Simulation summary

LDA run on NbGe2 (I4/mmm) finished: density of states within about 0.2 eV of the Fermi level = 0.308 states/eV per atom, mean Fermi velocity = 6.935 10⁵ m/s